Simulation summary

HfZrO4 [P21], interstitial F, an ordered alloy, with the pure elements as reservoirs / rev-vdW-DF2 with HSE06 band edges (remark: a lower state may be missing; not checked against measurements) / formation energy with Fermi level in mid gap: -1.60 eV / most stable charge with Fermi level in mid gap: -1 e